Computed values

compound, symmetry, functional, result, experiment
TiAg2O3, C2/c, r2SCAN, me* at 21° from the (100) plane normal 0.79 m_0; me* along b 0.83 m_0; effective mass mn* for electrons 21° away from the c axis 3.4 m_0, -
BiLiI4, P2/m, r2SCAN shifted to the HSE06 gap + SOC, refractive index in the long-wavelength limit 2.59; electronic dielectric constant 6.71; refractive index at a wavelength of 589 nm 3.24; long-wavelength refractive-index anisotropy 0.145; birefringence Δn at 589 nm 0.362; direct absorption onset at α = 1 μm⁻¹ 1.84 eV, -
C17H13N3O2S, P-1, r2SCAN+rVV10, C 2p orbital occupancy per atom 2.7; normalized first moment of the occupied C 2p projected density of states about the VBM -4.77 eV; H 1s orbital occupancy per atom 0.7; normalized first moment of the occupied H 1s projected density of states about the VBM -5.70 eV; O 2p orbital occupancy per atom 4.7; normalized first moment of the occupied O 2p projected density of states about the VBM -3.28 eV, -
MnLa3N5, I4/mcm, r2SCAN, (ρλ)_max (worst transport axis) 46.8 ×10⁻¹⁶ Ω m²; current spin polarization 100 %, -
AlCu7Y2, P-4m2, r2SCAN, optical absorption per unit volume of a small spherical particle in water between 400 and 700 nm 28 μm²/μm³; optical absorption per unit volume of a small spherical particle in water between 700 and 1350 nm 3.0 μm²/μm³, -
ZrLi8O6, R-3, r2SCAN, heat of formation -2.38 eV/atom, formation enthalpy = -3564.8 kJ/mol (298 K)
Zn2CuCa2Sb3, P63/mmc, r2SCAN+rVV10, real part ε1 of the complex permittivity for 633 nm light 26; ε2 at 633 nm 7.3, -
Y12In3Al, P4/mmm, r2SCAN, mean Bader effective charge QB of Y 0.77 e; mean Bader effective charge QB of In -2.30 e; mean Bader effective charge QB of Al -2.28 e, -
BaSm2S4, Pnma, r2SCAN+rVV10, "hole mass along the a-axis 0.57 m_0; effective mass of holes in the c direction 1.7 m_0; b-axis hole mass mh,b 2.4 m_0", -
Zn3Pd2RhZr3, P-62m, r2SCAN, mean Bader basin volume V_Bader of Zr 14.3 Å3; mean Bader basin volume V_Bader of Rh 20.1 Å3; mean Bader basin volume V_Bader of Pd 21.8 Å3; mean Bader basin volume V_Bader of Zn 15.4 Å3, -
Mn2TlCsCl6, C2/c, r2SCAN+U+rVV10, mean atomic volume 30.4 A^3/atom, -
Mg(H2PO4)2·2H2O, P21/c, r2SCAN+rVV10, heat of formation -1.77 eV/atom, -
Al2Rh3Sc, P-3m1, r2SCAN, L* 76; CIELAB a* 3; CIELAB b* 13; colour coordinate C* (CIELAB) 13, -
PbTh(PO4)2, P-1, r2SCAN, calculated smallest direct gap 4.81 eV; calculated band gap in the presence of spin-orbit coupling 4.64 eV, -
ScZr2AgN, P4/mmm, r2SCAN, mean Bader effective charge QB of Sc 1.50 e; mean Bader effective charge QB of Zr 1.39 e; mean Bader effective charge QB of Ag -2.17 e; mean Bader effective charge QB of N -2.10 e, -
ScRh3Ge2, P63/mmc, r2SCAN, calculated band-gap energy 0.00 eV, -